Calculated properties

At the MEAM (force field) level, MnFe2Co [I4/mmm, No. 139] (remark: without LO-TO splitting) shows a top zone-centre optical mode of 256 cm-1.
According to GGA-PBEsol, TlKS [Pnma, No. 62] (remark: without LO-TO splitting) has a top zone-centre optical mode of 227 cm-1.
According to PET-MAD-S 1.6 (machine-learned potential), Cu2SnTe3 [Cmc2_1, No. 36] (remark: without LO-TO splitting) has a top zone-centre optical mode of 182 cm-1.
At the PET-OMAD-S+D3(BJ) (machine-learned potential) level, HfW2S8 [P-3m1] (remark: doubtful: it relaxed to a cell whose proportions differ from the given one's by over 8%; without LO-TO splitting) shows a top zone-centre optical mode of 531 cm-1.
According to PET-OMat-S (machine-learned potential), Ag2BiTlSe4 [C2/m, No. 12] (remark: without LO-TO splitting) has a top zone-centre optical mode of 147 cm-1.
According to Stillinger-Weber (force field), ordered Zn0.2Hg0.8Se0.4Te0.6 [I-4m2, No. 119] (remark: without LO-TO splitting) has a top zone-centre optical mode of 261 cm-1.
According to GGA-PBEsol, KInSe [Cmcm] (remark: without LO-TO splitting) has a top zone-centre optical mode of 187 cm-1.
According to MACE-MPA-0 (machine-learned potential), KLu2NbO6 [P21/c] (remark: without LO-TO splitting) has a top zone-centre optical mode of 736 cm-1.
According to LDA, IrSF [P3m1, No. 156] (remark: doubtful: it relaxed to a cell whose proportions differ from the given one's by over 8%; without LO-TO splitting) has a top zone-centre optical mode of 479 cm-1.
At the GGA-PBEsol level, TiSiSe [P4/nmm] (on the lattice of ZrSiSe) (remark: without LO-TO splitting) shows a top zone-centre optical mode of 328 cm-1.
At the HISS level, YTaPb [P4/nmm, No. 129] (remark: without LO-TO splitting) shows a top zone-centre optical mode of 179 cm-1.
According to PET-OMat-S (machine-learned potential), Sr2Ca3Pt2 [C2/m, No. 12] (remark: without LO-TO splitting) has a top zone-centre optical mode of 205 cm-1.
According to SevenNet-0 (machine-learned potential), Nb3Cu [Cmmm] (remark: without LO-TO splitting) has a top zone-centre optical mode of 199 cm-1.
According to SevenNet-0 (machine-learned potential), TlNbO4 [P2/c, No. 13] (remark: without LO-TO splitting) has a top zone-centre optical mode of 732 cm-1.
According to PET-OMat-S (machine-learned potential), Au6In2SnSb [Pmm2, No. 25] (remark: without LO-TO splitting) has a top zone-centre optical mode of 147 cm-1.
According to PET-OMAD-S (machine-learned potential), CaY3Ga8 [R3m] (remark: without LO-TO splitting) has a top zone-centre optical mode of 235 cm-1.